patronite vanadium tetrasulfide by r²SCAN+rVV10 -> c-axis electron effective mass 1.9 mₑ, electron mass parallel to the b-axis 14 mₑ, me* (⊥ bc) 22 mₑ